Simulation summary

a-HfO2 (6.7 OH/nm²), dichlorobis(cyclopentadienyl)hafnium adsorbed on a full inhibitor layer of (dimethylamino)trimethylsilane (bound by SiMe3(NMe2) + H* → SiC3H9* + C2H7N; 2.5 per nm²), less one molecule per cell,, slab cell with a surface area of 1.19 nm² by rev-vdW-DF2//r²SCAN+rVV10 (remark: not checked against measurements; one patch of a glass that a learned potential made) => molecular E_ads, negative for exothermic adsorption -0.95 eV
non-crystalline InGaZnO4, O atom (bonded to 2 In and 1 Ga; 3.13 Å from the defect) at interstitial H (charge -1; as H on metal; nearest metals Zn at 1.6 Å, Ga at 1.9 Å, Zn at 2.7 Å, Zn at 3.0 Å and Zn at 3.6 Å) by LAK on r²SCAN geometries (remark: such values missed their lab check; a learned potential made the glass; usually not the lowest form at this charge; the sign means little, as η is near 1) => C_Q(¹⁷O) -3.67 MHz
H abstraction from adsorbed cyclo[CH2CH2CH2CH2CHCH] giving adsorbed cyclo[CH2CH2CH2CHCHCH] and adsorbed H on Ru/Si-terminated CsCl-type RuSi(110) by harmonic transition-state theory on rev-vdW-DF2 (remark: this method missed its lab check on barriers) => log10 of the rate constant of the forward reaction in s⁻¹ at 200 °C 5.0, log10 of the rate constant of the forward reaction in s⁻¹ at 300 °C 6.3, log10 of the rate constant of the forward reaction in s⁻¹ at 400 °C 7.3, 300 °C reverse rate constant per site at unit coverages, log10(k/s⁻¹) 8.0, log10 γ at 300 °C, γ = reaction probability per gas-surface collision -3.1
F at the coincidence heterointerface of Ir(111) on Si-terminated 3C-SiC(111), solute on the most compressed Ir site, one per 0.77 nm², 4:3 cell match, 30° rotation, SiC strain 1.9% and 1.9% by r2SCAN meta-GGA (remark: not checked against measurements; an idealized interface, with no sites tried inside the SiC) => E_seg vs. substitutional solute in bulk Ir (E_seg < 0: segregation favored) -0.37 eV
methylated amorphous SiO2 with 2.8 × 10¹⁴ Si-CH3/cm² and 1.4 × 10¹⁴ OH/cm² (SiOCH model), reaction O-H* + Ta(NtBu)(NMe2)3 → O-Ta(NtBu)(NMe2)2* + HNMe2 (Ta(NtBu)(NMe2)3 = (tert-butylimido)tris(dimethylamido)tantalum), slab cell with a surface area of 1.45 nm² by optB88-vdW//r²SCAN+rVV10 (remark: not checked against measurements; one patch of a glass that a learned potential made; the slab may have a lower form) => final-state energy with products adsorbed, relative to reactants at infinite separation -2.37 eV, ΔE_rxn (separated reactants → separated products) -1.66 eV, ΔE_des (gaseous product) 0.71 eV
interstitial O in amorphous Ga-Zn oxide (Ga:Zn = 5:1), at a site where it rests at charge 0 as a peroxide ion, with O bonded to Ga at 1.90 Å, Ga at 2.23 Å, Zn at 2.36 Å, and O bonded to Ga at 1.96 Å, Ga at 2.08 Å by r2SCAN meta-GGA (remark: a learned potential made the glass; not checked against measurements, and a related check on crystals missed; a single hole may be bound too weakly; one site in one model) => (0/-) CTL below the CBM 1.44 eV, (-/2-) CTL below the CBM 1.73 eV, (0/-) CTL above the VBM 0.95 eV, (-/2-) CTL above the VBM 0.66 eV
a-In-Ga-Zn-O (In:Ga:Zn = 1:1:4) containing an H_i defect, 0 charge state, H–Zn bond lengths 1.78 Å and 1.79 Å, shortest H···O distance 2.38 Å by r2SCAN meta-GGA (remark: a learned potential made the glass) => Bader atomic charge of H -0.20 e
gaseous Ge2, name: digermanium by binary-encounter-Bethe (BEB) theory on Hartree-Fock orbitals with an ωB97M-V threshold (remark: not checked against measurements) => rate coefficient for ionization by electron impact (Maxwell–Boltzmann distribution, k_BT_e = 2 eV) 1.7e-15 m³/s, rate coefficient for ionization by electron impact (Maxwell–Boltzmann distribution, k_BT_e = 3 eV) 8.4e-15 m³/s, rate coefficient for ionization by electron impact (Maxwell–Boltzmann distribution, k_BT_e = 5 eV) 3.3e-14 m³/s, rate coefficient for ionization by electron impact (Maxwell–Boltzmann distribution, k_BT_e = 10 eV) 1.1e-13 m³/s
amorphous In-Zn oxide (In:Zn = 1:1), O atom (bonded to 3 In and 1 Zn; 3.49 Å from the defect) at an O vacancy (charge 0; the missing O was bonded to 3 In and 1 Zn; nearest metals In at 2.0 Å, In at 2.4 Å, Zn at 2.6 Å, In at 2.8 Å and Zn at 3.4 Å) by r2SCAN meta-GGA (remark: not checked against measurements; a learned potential made the glass; with the core hole its sign may differ) => initial-state contribution to the O 1s binding energy shift from the average over O atoms in the defect-free film -0.22 eV, O 1s binding energy shift in the initial-state approximation, relative to the same atom without the defect 0.05 eV
CCCHCHCCC adsorbed on Ru(0001) by optB88-vdW//rev-vdW-DF2 (remark: the same calculation in rev-vdW-DF2 missed its lab check) => formation energy w.r.t. CH4(g) + H2(g) 8.36 eV
NaMo6Se8 in R-3, r2SCAN-optimized geometry by HSE06 hybrid DFT => (ρ₀λ)_a, constant mean free path 43.2 ×10⁻¹⁶ Ω m², ρλ along the c axis at constant λ 73.3 ×10⁻¹⁶ Ω m², ρλ product (constant mean free path, from the direction-averaged conductivity) 50.1 ×10⁻¹⁶ Ω m²
the gas-phase reaction Ge(OEt)4 + H2S → Ge(OEt)3(SH) + EtOH by ωB97M(2)//PBE0-D3(BJ) (remark: not checked against measurements) => molar enthalpy of reaction, Δ_rH_m, at 298 K -1.1 kJ mol⁻¹